{"formula": "Pt2TlZn", "sg": "#123", "case": "lattice fixed to that of Pt2CdZn", "xc": "DFT (PBEsol)", "mean nearest-neighbour distance [Å]": 2.666, "mean bond length between the Tl site and its 12 nearest neighbours [Å]": 2.899}
{"formula": "ordered Ta0.2Nb0.8N", "sg": "#12", "xc": "optB86b-vdW", "V/N [Å³ per atom]": 10.9}